Computed values

* In-doped layered hexagonal Al0.67Sc0.33N (2.08% of cation sites, layers held flat), fully relaxed, single Al31Sc16InN48 SQS: LDA (remark: the same calculation in HSE06 missed its lab check) calculated energy gap (counting any defect levels) 1.53 eV
* Dy/Ta co-substituted rutile TiO2 (1 Dy and 1 Ta per 8 f.u., each replacing one Ti), stress-free Cm structure, most stable atomic arrangement found: PBEsol (remark: not checked against measurements; 4f levels left out) calculated energy gap 2.10 eV
* monoclinic (P21/c) Hf0.5Zr0.5O2 with Y on 6.25% of the cation sites and compensating vacancies on 1.56% of the O sites, clamped to the polar phase's (001) plane at 0% biaxial strain, in its own lowest orientation, one quasi-random Hf15Zr15Y2O63 cell: r²SCAN+rVV10 (remark: not checked against measurements) calculated energy gap (counting any defect levels) 4.18 eV
* monoclinic (P21/c) ZrO2 with Te on 3.12% of the cation sites, stress-free, one quasi-random Zr31TeO64 cell: HSE06 (remark: not checked against measurements) calculated energy gap (counting any defect levels) 4.38 eV